First-principles data

## O vacancy near the interface of SiO2 on Si(001) under 1.5% biaxial compression, 2.7 Å into the amorphous SiO2 from interface 1, at a site bonded to 2 Si
TASK results
remark: one site in one model; shallow levels aren't counted
stable charge state throughout the Si band gap: 0.00 e

## V_O defect in the interface region of HfO₂ on Si(001), 0.3 Å into the amorphous HfO2 from interface 1, the upper (001) face of Si against HfO2
TASK results
remark: one site in one model; shallow levels aren't counted; the defect moves or rebonds away from this site; a nearby site is lower
stable charge state throughout the Si band gap: 0.00 e

## N dangling bond (backed by two Si) with S in place of the N near the interface of Si4O5N2 on Si(001), 3.7 Å into the amorphous Si4O5N2 from interface 2
r2SCAN results
remark: one site in one model; shallow levels aren't counted
stable charge state throughout the Si band gap: 0.00 e

## Si dangling bond (backed by two Si and one O) with B in place of the Si near the interface of HfO2/SiO2 on Si(001), 0.6 Å into the Si from interface 1, the upper (001) face of Si against SiO2
r2SCAN results
remark: one site in one model; shallow levels aren't counted
stable charge state throughout the Si band gap: 0.00 e

## N DB with two Si back bonds near the Si₃N₄/(001) Si interface, 4.2 Å into the amorphous Si3N4 from interface 2
r2SCAN results
remark: one site in one model; shallow levels aren't counted
stable charge state throughout the Si band gap: -1 e